orthorhombic CsCa$_{3}$Ge$_{4}$ (space group No. 59) by r2SCAN => shear modulus 21 GPa, Young's modulus 50 GPa
hexagonal MnNiSi (space group No. 189) by r2SCAN (remark: the magnetic order is undecided) => largest atomic moment 3.31 μB, magnetisation 1.05 T, size of the spin polarisation at Fermi level 15 %, lead of parallel spins over the best other order 1 meV per magnetic atom [experiment: MnNiSi (Pnma): saturation moment per atom 0.773 μB (300 K, at 20 kOe)]
hexagonal CaTi$_{2}$MoN$_{4}$(21-30) (space group No. 194) by r2SCAN => work function 2.67 eV
rhombohedral Dy$_{2}$Mg$_{2}$NiCuBi$_{4}$ (space group No. 160) by HSE06+D3 => density 9.44 g/cm³, energy above competing phases 34 meV/atom
Li2TaAl (space group P4mm) by r2SCAN => formation energy 0.02 eV/atom
monoclinic SiO$_{2}$ (space group No. 5) by r2SCAN+rVV10 => density 2.27 g/cm³, energy above competing phases 25 meV/atom, cohesive energy 6.53 eV/atom [experiment: SiO2 (phase not stated): density 2.65 g/cm³ (crystalline), cohesive energy 6.43 eV per atom (heats of formation)]
monoclinic CuCdAlTe$_{3}$ (space group No. 8) by DD-r2SCANH with spin-orbit coupling => excess of the least direct gap over the band gap by DD-r2SCANH 0.00 eV
triclinic Pd$_{8}$Zr$_{33}$N$_{30}$ (space group No. 2) by r2SCAN => volume 12.8 Å³/atom
trigonal Rb$_{2}$Ca$_{7}$ (space group No. 164) by r2SCAN+rVV10 => formation energy 0.07 eV/atom
Pd2AlBi (space group P4/nmm), (001) surface plane by r2SCAN => work function 4.13 eV
orthorhombic AgCu$_{2}$AsS$_{4}$ (space group No. 31) by HSE06 => formation energy -0.26 eV/atom
monoclinic SrCa(O$_{2}$)(OH)$_{2}$(001) (space group No. 12) by r2SCAN => surface energy 0.12 J/m2